Simulation summary

Q: What does r2SCAN give for diffusion of the pair of substitutional As and a vacancy on Si sites along the (011) twin boundary in C54 TiSi2 (with a the shortest axis and c the longest) (remark: not checked against measurements)?
A: The defect segregation energy, E_seg, from the TiSi2 bulk to the boundary (negative for attraction) is -0.58 eV.

Q: What does RPBE give for diffusion of the interstitial N along the coherent interface of C54 TiSi2(001) with O-terminated α-quartz SiO2(0001) (surface meshes matched 1:1, azimuthal rotation 0.1°, epitaxial strains in SiO2 of -2.9% and -3.4%, Miller indices for a < b < c) (remark: the same calculation in r2SCAN missed its lab check; an idealized interface)?
A: The defect segregation energy, E_seg, from the TiSi2 bulk to the boundary (negative for attraction) is -2.26 eV.